Formula; Symmetry; Case; Functional; Maximum distance from Sb to its first-shell neighbors [Å]; Average lateral strain [%]
orthorhombic GaAlPSb; Pmm2; -1.2% uniaxial strain along [010]; GGA-PBEsol; 2.610; 0.299